First-principles data

| Formula | Case | Functional | Shortest Fe-Mo distance from the solute [Å] | Bader charge of the Fe solute [e] | Hirshfeld magnetic moment of the Fe solute [μB] | Voronoi volume of the Fe solute [Å³] |
|---|---|---|---|---|---|---|
| iron solute at the Σ5 (310)[001] coincidence-site-lattice symmetric tilt boundary in bcc molybdenum | optimal segregation site, A = 0.78 nm² per solute atom | r2SCAN | 2.50 | -0.10 | 2.67 | 15.9 |